- Al-site Sc at the commensurate Al₃Sc(111)/TiN(111) heterointerface, N-terminated on the TiN side, energetically preferred site, antisite coverage of one per 0.87 nm², surface unit cells matched 1:4, relative rotation 0°, -3.4% and -3.4% strain on TiN: r²SCAN (remark: an idealized interface, with no sites tried inside the TiN) shortest Sc-N distance from the antisite atom 2.10 Å, shortest Sc-Al distance from the antisite atom 2.87 Å, Hirshfeld magnetic moment of the Sc antisite atom 0.00 μB, Voronoi volume of the Sc antisite atom 13.7 Å³